Formula; Space group; System; Method; m_e* [m_e]
Zn₂CdMgO₄; P3m1; (0001)-plane biaxial strain: -1%; DFT (PBE); 0.15
CdBiO2Cl; P21/m; -0.5% uniaxial strain along [001]; PBE+D3; 0.66
TaScO₄; P4̄m2; at 10 GPa; DFT (PBE); 0.64
Zr₂CaBaO₆; I4̄2m; -; DFT (PBE); 1.00
half-Heusler CoTiSb; F4̄3m; at 4 GPa; LDA+U+SOC; 1.67
GaScO₃; R32; -; vdW-DF-cx; 0.43
HgInGaTe4; I-4; +2.25% biaxial strain in the (001) plane, other dimensions held; DFT (LDA); 0.06
Ga₂CaSe₄; I4̄; -; DFT (LDA); 0.23
Ta₂LuLaO₈; P2; -; DFT (PBEsol); 1.78
Ga₂In₄P₃As₃; Cm; -1.5% biaxial (001) strain at constant perpendicular cell length; DFT (PBEsol); 0.03
SnS; -; sheet, on the lattice of SnSe; GLLB-SC; 0.21
rhombohedral FeBiO₃; R3c; -; SCAN; 4.83
Pb3CdS4; R-3m; +2% biaxial strain in the (0001) plane; DFT (PBE); 0.19
Zr₂HfSiO₈; Amm2; at the lattice parameters of HfZr₂GeO₈; DFT (r2SCAN); 0.81
ordered Cd₀.₅Hg₀.₅Cl₂; P4̄m2; -; PBE+D3(BJ); 0.30
ordered In₁.₅Ga₀.₅O₃; R3; -; DFT (PBEsol); 0.14